First-principles data

When a substrate-free ZrO2 film with a thickness of 6 cation layers, cut parallel to the (111) plane of the polar Pca21 crystal (polarization ∥ c, OH⁻ on +P and H⁺ on −P, 1 of each per 46 Å² cell, with 2 Gd_Zr and 1 O vacancy, dopants placed mid-slab) is calculated with r2SCAN+rVV10 (remark: not checked against measurements; the doped film is only metastable), the site-averaged gadolinium effective coordination number is 7.7, the average Gd bond length is 2.354 Å, the average Bader charge of Gd is 2.13 e, the nearest-neighbor Gd–Gd distance is 3.67 Å, the shortest Gd–V_O distance is 3.47 Å and the mean per-bond change in bond vector at large distances from the dopants is 0.14 Å.
When a substrate-free HfO2 film 6 cation layers thick, cut parallel to the (111) plane of the monoclinic P21/c crystal (Hf-site Gd doping in the outermost metal layer, 2 Gd and 1 vacant O site per 49 Å² of film, uncapped) is calculated with r2SCAN+rVV10 (remark: not checked against measurements), the site-averaged gadolinium effective coordination number is 5.55, the average Gd bond length is 2.314 Å, the average Bader charge of Gd is 2.14 e, the nearest-neighbor Gd–Gd distance is 3.69 Å, the shortest Gd–V_O distance is 1.91 Å and the mean per-bond change in bond vector at large distances from the dopants is 0.01 Å.